First-principles data

formula & space group & system & theory & E_f [eV] \\
\hline
Ge₄SSe₂Te & No. 6 & Va_Ge (q = 0) (next to 2 Se and 1 Te), supercell size: 32 atoms, reference: pure elements & rVV10 & 1.15 \\